{"compound": "Au8GeS6(011)", "space_group": "Pna2_1", "method": "r²SCAN", "remark": "may be polar", "surface energy γ [J/m2]": 0.34}
{"compound": "SrRhBi2(105)", "space_group": "Immm", "method": "r²SCAN+rVV10", "remark": "perhaps lowered by a distortion", "surface energy γ [J/m2]": 0.65}
{"compound": "zircon thorium orthogermanate(310)", "method": "r²SCAN", "surface energy γ [J/m2]": 1.07}
{"compound": "Sc4PdZn3(104)", "space_group": "P4/mmm", "method": "r²SCAN", "surface energy γ [J/m2]": 1.41}
{"compound": "Ti10In3Sb3(0001)", "space_group": "P-62m", "method": "r²SCAN", "surface energy γ [J/m2]": 1.42}
{"compound": "Cu2ZnSiTeSe3(010)", "space_group": "P1", "method": "r²SCAN+rVV10", "surface energy γ [J/m2]": 0.53}
{"compound": "InAlSb2", "space_group": "P-4m2", "system": "(001) surface", "method": "r²SCAN", "surface energy γ [J/m2]": 0.67}
{"compound": "CsBe4P3(001)", "space_group": "P4/mmm", "method": "r²SCAN+rVV10", "remark": "may be polar", "surface energy γ [J/m2]": 1.33}
{"compound": "ScRu2Al", "space_group": "P4/mmm", "system": "(101) surface", "method": "r²SCAN", "surface energy γ [J/m2]": 2.06}
{"compound": "Rb2Te2", "space_group": "P-62m", "system": "(11-20) surface", "method": "r²SCAN+D3", "surface energy γ [J/m2]": 0.24}
{"compound": "Ti3C2As(20-23)", "space_group": "P6_3/mmc", "method": "r²SCAN", "surface energy γ [J/m2]": 1.99}
{"compound": "Hf2ZnC(0001)", "space_group": "P6_3/mmc", "method": "r²SCAN", "surface energy γ [J/m2]": 1.57}